Compound & Symmetry & Case & Method & Result \\
\hline
Y2AlN3 & Immm & +2.4% biaxial strain in the (010) plane, other dimensions held & optB86b-vdW & strain energy 18.00 meV per atom; avg. in-plane stress (+ = tension) 9.233 GPa \\
Al$_{2}$GaN$_{3}$ & #164 & +2.4% shear, axes [0001] and [1$\bar{1}$00] & rMS-RPBEl & strain energy 2.421 meV per atom; shear stress τ 3.476 GPa \\